DFT results

trigonal TaNbZr2Se6Te2 [P3m1]
functional: rVV10
density of states within about 0.4 eV of the Fermi energy: 0.438 states/eV per atom

trigonal CuGaN2Se6 [P-31c]
functional: OFR2
density of states within about 0.4 eV of the Fermi energy: 0.321 states/eV per atom